First-principles data

Formula, Space group, System, Functional, Remark, Result
hcp Ru (10-11)[1-210] symmetric tilt grain boundary containing Ar, -, 0.66 nm² per solute atom, r2SCAN meta-GGA, not checked against measurements, "surface binding energy of the solute relative to a substitutional site in bulk Ru, negative for binding, for the site inherited from the cleaved boundary -7.65 eV"
amorphous InGaZnO4 surface model (OH coverage = 6.9 nm⁻²), -, "band of the bend of OH bonded to Ga and In (the lower in wavenumber of 2 such; one mode per cell) at the reacting site after the step O-H* + O-MoO2Cl* → (O)2MoO2* + HCl (earlier: MoO2Cl2 binds at O-H and loses Cl as HCl), simulation cell of 1.2 nm²", r²SCAN+rVV10, "such values missed their lab check in r2SCAN+rVV10; one small patch, and a learned potential made the glass; the product may have lower forms", harm. freq. 737 cm⁻¹; ν̃_harm with H replaced by ²H 543 cm⁻¹
AlN, -, "Si–S complex (Si_Al–S_N), charge +1, spin 1/2, about Cs symmetry, nucleus: Al with 4 N at 1.88 to 1.91 Å, 3.17 Å from the atom with the most spin, mean of 2 alike", HSE06 hybrid DFT, the isotropic part lacks core polarization, aluminum-27 A-tensor principal value closest to zero 17.4 MHz; principal ²⁷Al hyperfine coupling of second-largest magnitude 17.9 MHz; largest-magnitude principal component of A(²⁷Al) 21.8 MHz
WSi2, "I4/mmm, no. 139", "interstitial F atom, most stable position, F coordination: 1 Si + 1 W, F precursor: HF, by-product: H2", r2SCAN meta-GGA, not checked against measurements, heat of solution without zero-point correction 5.65 eV; zero-point-corrected energy of solution ΔE_sol 5.61 eV
corundum (Al2O3), -, "Au incorporated on the Al sublattice, overall spin moment 1 μB when the defect charge is -1, 0 μB when it is -2", HSE06 hybrid DFT, such values missed their lab check, "E_rel (q = -1, from the q = -2 geometry) 1.50 eV; HR factor, q = -1, starting at the q = -2 geometry 65; ħΩ (charge -1, -1/-2 configuration coordinate) 18 meV; E_rel (q = -2, from the q = -1 geometry) 1.79 eV; HR factor, q = -2, starting at the q = -1 geometry 85; ħΩ (charge -2, -1/-2 configuration coordinate) 17 meV"
SiH2Cl2 adsorbed on Si-terminated NiSi2(111) precovered with 15.6 Ni per nm², -, A = 1.15 nm², r²SCAN+rVV10//rev-vdW-DF2, the same calculation in rev-vdW-DF2 missed its lab check on clean surfaces; an adsorbed state may be short-lived; it may split as it lands; it binds differently on the clean surface, coverage-induced change in adsorption energy from the clean surface (positive if weaker) -1.84 eV
amorphous 3:2:1 indium-gallium-zinc oxide, -, "O atom (bonded to 4 In; 3.86 Å from the defect) at interstitial H (charge -1; as H on metal; nearest metals In at 1.8 Å, Ga at 1.9 Å, Ga at 2.3 Å, In at 2.6 Å and Ga at 3.7 Å)", LAK on r²SCAN geometries, such values missed their lab check; a learned potential made the glass; usually not the lowest form at this charge; includes a lasting rearrangement of the glass, ¹⁷O quadrupolar coupling constant C_Q 2.93 MHz
monoclinic ZrO2, "P2_1/c, no. 14", "Ta–Al complex (Ta_Zr–Al_Zr), charge -1, spin 1/2, about C1 symmetry, nucleus: Zr with 7 O at 2.04 to 2.28 Å, 3.4 Å from the atom with the most spin", PBEsol on HSE06 geometries, not checked against measurements, quadrupolar coupling constant of ⁹¹Zr -19.2 MHz
γ-InSe:Ge (R3m) with 6.25% of In replaced by Ge (1.1 × 10^21 cm^-3), -, "bulk layered material, dopants in the neutral charge state, periodically repeated, on the site beside 3 Se and 1 In above the midplane of its layer (along z), pristine-host r2SCAN+rVV10 cell, 3m point symmetry, without SOC", TASK on r²SCAN+rVV10 geometries, "not checked against measurements; another form is close in energy, and other methods may prefer it; its carriers are neither clearly free nor bound; the conduction band edge is ill-defined", "ΔE on doping of the lowest split CBM level (minority spin) -0.749 eV; minority-spin CB edge spectral weight in the lowest split component 30 %; change in energy with doping of the next-to-lowest level split from the bottom of the conduction band, for minority spin 0.154 eV; spectral weight of the second-lowest CBM-derived level (minority spin) 65 %"
"O-for-N substitution at a threefold N bonded to three Ga, close to the interface between Si3N4 and the polar faces of GaN", -, 1.1 Å into the GaN from its (000-1) nitrogen-face interface with Si3N4 (interface 2), HSE06 hybrid DFT, one site in one model, "net spin polarization N↑ − N↓ in charge state 0 0.00 Bohr magnetons; nearest-neighbor distance of the O atom, to Ga, charge state 0 1.881 Å; Q(O) from IAO analysis, charge state 0 -0.75 e"
wet-etch step in which aqueous OH⁻ and N(CH3)4⁺ together break the Si-Ge bond of the SiGe model SiH2(OH)-GeH3, -, "reactants plus 3 explicit H2O, preformed etchant complex conc. 1 M, associative mechanism", r²SCAN-D4/SMD//B3LYP-D4, this method missed its lab check; the change with temperature is unreliable; ωB97M-V's barriers for Ge and SiGe are far above those from measured etch rates, decadic logarithm of the Eyring–Polanyi rate per bond in s⁻¹ at 80 °C with the pre-formed etchant complex at 1 mol dm⁻³ 4.9
bare (111)-oriented Ir, -, "band of the rock of CH3 bonded to Al and Ir (the higher in wavenumber of 2 such; one mode per cell) at the reacting site before the step Cl* + AlMe2* → AlMe2Cl (earlier: AlMe2Cl monomer dissociates at its bond to Cl), simulation cell of 1.0 nm²", DFT (PBEsol), not checked against measurements, IR band intensity per simulation cell (electric field along the surface normal) 0.1 km/mol
nitrided SiO2 on the (11-20) face of 4H-SiC, -, Si atom (bonded to 1 H at 1.74 Å and 4 C at 1.89 to 1.97 Å; bonded to the added H; 3.7 Å into the 4H-SiC from the interface) at interstitial H (charge -1; 3.7 Å into the 4H-SiC from the interface) in a stack, PBEsol ΔSCF on HSE06 geometries, atoms' shifts narrowly missed their lab check; one small model of the interface; the frozen core made Si's shifts 12% too large in test molecules, "XPS binding-energy shift of Si 2p from the same atom's defect-free value -0.59 eV; initial-state contribution to the Si 2p core-level shift relative to the same atom without the defect -0.53 eV; Si 2p chemical shift due to final-state effects, relative to the same atom in the defect-free system -0.06 eV"
La3Cd2As6, C2/m, "r2SCAN structure, axes b < c < a", LAK, -, average Fermi velocity 13.1 ×10⁵ m/s
As vacancy in the interfacial region of pseudomorphic Al0.25Ga0.75As on GaAs(001), -, "in the Al0.25Ga0.75As, 5.0 Å away from interface 1, site bonded to 1 aluminum and 3 gallium atoms", HISS, one site in one model; shallow levels aren't counted; the defect moves or rebonds away from this site; includes a wider rearrangement of the stack, charge state with minimum formation energy at the GaAs VBM 3 e; most stable defect charge when the Fermi energy is at the bottom of the GaAs conduction band -3 e
gaseous AuO, -, name: gold monoxide, binary-encounter-Bethe (BEB) theory on Hartree-Fock orbitals with an ωB97M-V threshold, not checked against measurements, total electron-impact ionization cross section at 10 eV 0.0197 Å²; total electron-impact ionization cross section at 12 eV 0.258 Å²
SiH2Br adsorbed on Si-terminated HfSi(210) (axes b < c < a), -, -, rev-vdW-DF2, -, q_Bader(ads) -0.72 e; adsorption-induced work function change at a coverage of one adsorbate per 1.07 nm² 0.25 eV; highest-frequency harmonic mode of the adsorbate 2082 cm⁻¹
Ta(110) (clean surface), -, "ordered monolayer of the phosphonic acid C6H2F5O3P (R-PO(OH)2 → RPO3H* + ½ H2, R = pentafluorophenyl), coverage 3.72 molecules nm⁻², 2 per surface cell", rev-vdW-DF2, -, "mean number of adsorbate–substrate bonds 2.5 per molecule; avg. bond length, adsorbate O to substrate Ta 2.26 Å"
amorphous In-Zn-O with In:Zn = 5:1, -, "In atom (bonded to 5 O; 3.79 Å from the defect) at an O vacancy holding one H (charge -1; as H on metal; the missing O was bonded to 4 In; nearest metals In at 2.0 Å, In at 2.2 Å, In at 2.3 Å, In at 2.4 Å and Zn at 3.3 Å)", r2SCAN meta-GGA, "such values missed their lab check, which had only other elements; a learned potential made the glass; it may ionize in a larger cell; metals trap two of the electrons, and in HSE06 such forms are almost never as stable as charge +1", QCC C_Q for In-115 -116 MHz; quadrupolar asymmetry parameter η_Q 0.10
YPt2Si2, "I4/mmm, no. 139", -, DFT (PBEsol), not checked against measurements; the lattice has imaginary phonons at 295 K in one or more functionals, Sharvin conductance per unit area through the (001) plane 0.739 ×10¹⁵ S/m²; Sharvin conductance per unit area through the (100) plane 0.629 ×10¹⁵ S/m²; Sharvin conductance per unit area through the (110) plane 0.612 ×10¹⁵ S/m²; Sharvin conductance per unit area through the (101) plane 0.666 ×10¹⁵ S/m²; Sharvin conductance per unit area through the (111) plane 0.631 ×10¹⁵ S/m²; orientation-averaged ballistic conductance per unit area 0.679 ×10¹⁵ S/m²
rutile SnO2, P42/mnm, "Cr on Sn's site, charge -1, spin 3/2, about D2h symmetry, nucleus: Sn with 6 O at 2.04 to 2.09 Å, 3.68 Å from the atom with the most spin, mean of 4 alike", r²SCAN on HSE06 geometries, -, spin density integrated over the atom's Voronoi cell 0.002 electrons
N on O's site near the interface of amorphous Al2O3 on amorphous InGaZnO4, -, "1.8 Å into the amorphous InGaZnO4 from interface 2, at a site bonded to 2 In + 2 Zn", HSE06 hybrid DFT, one site in one model; this method missed its lab check, isotropic 14N hyperfine parameter at the most spin-polarized atom in charge state +4 41.5 MHz
amorphous Ga-Zn-O with Ga:Zn = 1:1, -, "O atom (bonded to 2 Ga and 1 Zn; 3.34 Å from the defect) at interstitial H (charge -1; as a hydroxyl; nearest metals Zn at 2.2 Å, Zn at 2.5 Å, Ga at 2.7 Å, Ga at 2.8 Å and Ga at 3.0 Å)", r2SCAN meta-GGA, "not checked against measurements; a learned potential made the glass; metals trap two of the electrons; without the cell's charged background, about 0.2 eV higher per unit of positive charge; with the core hole its sign may differ", O 1s BE shift (initial state only) vs. mean O BE of the defect-free film -0.70 eV; initial-state O 1s core-level shift (CLS) from the same atom's binding energy in the pristine structure -0.37 eV
Ge(100)-(2×1):H with one H bonded to each Ge of every dimer, -, "band of the symmetric N-C stretch of CH3 bonded to N (one mode per cell) at the reacting site after the step Ge-H* + SiMe3(NMe2) → Ge-NMe2* + SiHMe3, simulation cell of 1.3 nm²", rev-vdW-DF2, the product may have lower forms, bond length averaged over the stretching bonds 1.457 Å